Calculated properties

hexagonal ruthenium monoboride [No. 187], (11-20)-plane biaxial strain: +3.6%, cell clamped out of plane by r2SCAN → mean nearest-neighbour distance 2.225 Å, minimum distance from Ru to its nearest neighbors 2.225 Å, maximum first-shell bond length around ruthenium 2.251 Å
CoPtO2 delafossite, under +0.75% shear between [0001] and [11-20] by r2SCAN → mean nearest-neighbour distance 1.920 Å, minimum distance from Co to its nearest neighbors 1.893 Å, maximum first-shell bond length around cobalt 1.896 Å
CuSeO3 [P21/m], on the lattice of AgSeO3 by PBEsol → mean nearest-neighbour distance 1.850 Å, mean first-shell distance at the Cu site 2.203 Å
tetragonal InAgSiS4 [No. 82], at the lattice parameters of AgInSiSe4 by r2SCAN → mean nearest-neighbour distance 2.284 Å, mean first-shell distance at the S site 2.160 Å
trigonal Ta2CO [No. 156], at the lattice parameters of Ta2CN by r2SCAN → mean nearest-neighbour distance 1.992 Å, ⟨d⟩ from the O site to its 4 NNs 2.180 Å
orthorhombic yttrium indium oxide, under +2.25% shear between [001] and [010] by r2SCAN → mean nearest-neighbour distance 2.163 Å, minimum distance from O to its nearest neighbors 2.129 Å, maximum first-shell bond length around oxygen 2.313 Å
tetragonal BaMgSiSn2 [No. 119], at the lattice parameters of BaMgGaSn2 by r2SCAN → mean nearest-neighbour distance 3.032 Å, ⟨d⟩ from the Si site to its 4 NNs 2.865 Å
tetragonal Li2RbCsTe2 [No. 99], at the lattice parameters of CsKLi2Te2 by PBEsol → mean nearest-neighbour distance 3.117 Å, ⟨d⟩ from the Rb site to its 14 NNs 3.894 Å
rhombohedral HfBi2MgO6 [No. 146], under +3% shear between [11-20] and [0001] by HSE06 → mean nearest-neighbour distance 2.071 Å, minimum distance from O to its nearest neighbors 2.017 Å, maximum first-shell bond length around oxygen 2.680 Å
hexagonal silicon carbide [No. 187], -3% axial strain along [0001] at fixed cross-section by r2SCAN+rVV10 → mean nearest-neighbour distance 1.778 Å, minimum distance from Si to its nearest neighbors 1.778 Å, maximum first-shell bond length around silicon 1.778 Å
tetragonal In2SbSe [No. 123], at the lattice parameters of In2SbTe by r2SCAN → mean nearest-neighbour distance 3.063 Å, ⟨d⟩ from the Se site to its 6 NNs 3.073 Å
monoclinic PtLi2K2O4 [No. 12], +1% axial strain along [001] at fixed cross-section by HSE06 → mean nearest-neighbour distance 2.071 Å, minimum distance from O to its nearest neighbors 1.836 Å, maximum first-shell bond length around oxygen 2.069 Å